Calculated properties

formula & symmetry & theory & remark & result \\
\hline
C2 Hf1 Ti2(01-15) slab & R-3m, rhombohedral & DFT (r2SCAN) & - & work function 3.73 eV \\
Ac9 Br36 Ca18 N1 P8 & P3m1, trigonal & DFT (r2SCAN) & - & density 4.02 g/cm³; energy above competing phases 53 meV/atom; cohesive energy 4.19 eV/atom \\
Ac4 Be3 O9 & I2$_{1}$3, cubic & DFT (r2SCAN) & - & shear modulus 29 GPa; Young's modulus 79 GPa \\
Cs1 Cu6 O8 & P4$_{2}$/nmc, tetragonal & DFT (r2SCAN) & - & bulk modulus 19 GPa \\
K1 N2 V1 & C2/c, monoclinic & hybrid DFT (HSE06) & - & calculated least direct gap 2.27 eV \\
Ag1 Ca1 F1 S1 & Pcca, orthorhombic & hybrid DFT (HSE06) & - & calculated least direct gap 3.27 eV \\
Cu2W4O13 & Cc & DFT (r2SCAN) & - & volume 13.1 Å³/atom \\
Ge2 Se1 Te2(150) slab & Cmc2$_{1}$, orthorhombic & r2SCAN+rVV10 & - & surface energy 0.30 J/m2 \\
thallium(I) orthovanadate & Imm2, orthorhombic & DFT (r2SCAN) & - & energy of formation -1.69 eV/atom \\
Ba2 Cu7 Mg4 Pt2 & R-3m, rhombohedral & DFT (r2SCAN) & - & shear modulus 26 GPa; Young's modulus 66 GPa \\
Ga7 In1 Mg4 Te16(100) slab & P1, triclinic & DFT (r2SCAN) & may be polar & surface energy 0.39 J/m2 \\
Co1 Ir1 Si2 & P2$_{1}$/m, monoclinic & DFT (r2SCAN) & - & net moment 0.00 μB/atom \\